| Crystal | System | Functional | Remark | Screening contribution to the N 1s core-level shift, referenced to the average inside the GaN without the defect [eV] |
|---|---|---|---|---|
| (0001) GaN capped with Al₂O₃ | N atom (bonded to 1 N at 1.26 Å and 2 Ga at 2.02 to 2.08 Å; 1.6 Å from the defect's centre; 5.7 Å into the GaN from the interface at the N face (000-1) of GaN) at a Ga vacancy (charge +3; 4.2 Å into the GaN from the interface at the N face (000-1) of GaN) in a stack | PBEsol ΔSCF on HSE06 geometries | atoms' shifts narrowly missed their lab check; one small model of the interface; the glass has partly ordered; atoms move off their sites | -0.23 |